Simulation summary

monoclinic Pd3Ag2Sn intermetallic (space group P2/m) was studied in OFR2, where its atomic volume equals 16 Å^3/atom.
AgScGeO4 (space group I-4) was studied in DD-RSH-CAM, where its computed smallest direct gap equals 6.106 eV.
Within MACE-MPA-0 (machine-learned potential), rhombohedral ordered MgS0.8Te0.2 (space group R3m) (remark: without LO-TO splitting) is found to have a highest phonon wavenumber at q = 0 (without LO–TO splitting) of 377 cm-1.
Within DFT (LDA), orthorhombic barium platinum oxide (BaPtO3) (space group Cmcm) is found to have an atomic volume of 13 Å^3/atom.
trigonal AlB2P3 (space group P3m1) was studied in DFT-r2SCAN (remark: without LO-TO splitting), where its highest phonon wavenumber at q = 0 (without LO–TO splitting) equals 761 cm-1.
orthorhombic TaNi5 intermetallic (space group Cmmm) (on the lattice of VNi5) was studied in MGGAC, where its D(E) averaged from about 0.2 eV below to about 0.2 eV above EF equals 0.719 states/eV per atom.
Be2Br3I (space group Cm) was studied in DFT (LDA), where its direction-averaged hole mass mh (harmonic mean) equals 1.851 m0.
tetragonal Ti3RuCN3 (space group P4mm) (on the lattice of Ti3NbCN3) was studied in vdW-DF2, where its D(E) averaged from about 0.2 eV below to about 0.2 eV above EF equals 0.458 states/eV per atom.
In2Al5P4As3 (space group R3m) was studied in DFT-PBEsol, where its atomic volume equals 23 Å^3/atom.
tetragonal MgZn2S2Se (space group I-4m2) was studied in PET-MAD-S 1.6 (machine-learned potential), where its atomic volume equals 22 Å^3/atom.
Within DFT-PBEsol, orthorhombic yttrium rhodium gallium carbide (YRh2Ga2C) (space group Fmmm) is found to have an atomic volume of 16 Å^3/atom.
Within HSE06+D3(BJ), hexagonal Sb2Te (space group P-3m1) (+1.5% biaxial strain in the (10-10) plane) is found to have an atomic volume of 30 Å^3/atom.
BaCa2Bi2 (space group P-3m1) was studied in DFT-HSE06, where its atomic volume equals 41 Å^3/atom.
Within r²SCAN+D3(BJ), trigonal MgLaAg2Cu2 intermetallic (space group P-3m1) is found to have a formation energy per atom of -0.1 eV/atom.
Within MS0, tetragonal Sc4Co intermetallic (space group I4/m) is found to have a computed bandgap energy of 0.0 eV.
orthorhombic Ga3PAsSb (space group C222_1) (on the lattice of Al3PAsSb) was studied in PBE0+SOC, where its computed smallest direct gap equals 1.759 eV.